third transition state in the aqueous oxidation of the Ga-As bond of Ga(OH)2(H2O)-AsH2 (a cluster model of GaAs) by Br2, 3 further explicit waters, etchant at 1 mol/L, multistep oxidation; at this point: Ga-Br forms, Ga-As breaks and As-Br breaks by B3LYP-D4/C-PCM → Ga-As distance (bond to the leaving group) 2.649 Å, magnitude of the imaginary frequency 46 cm-1, Ga-Br distance (forming bond) 2.712 Å, angle between the forming bond and the bond to the leaving group 71 degrees
the first intermediate in the aqueous cleavage of the Ga-As bond of GaCl2(H2O)-AsH2 (a cluster model of GaAs) by H3PO4, 3 further explicit waters, etchant at 1 mol/L, a path on which the metal first binds the new group; at this point: with the bond whole and a new group other than water on the metal by B3LYP-D4/C-PCM → Ga-As distance (bond to the leaving group) 2.423 Å
second intermediate in the aqueous oxidation of the Ga-As bond of Ga(OH)2(H2O)-AsH2 (a cluster model of GaAs) by H2O2, 4 further explicit waters, etchant at 1 mol/L, multistep oxidation; at this point: with the bond whole and no new group other than water on the metal after the oxidant has split by B3LYP-D4/C-PCM → Ga-As distance (bond to the leaving group) 2.530 Å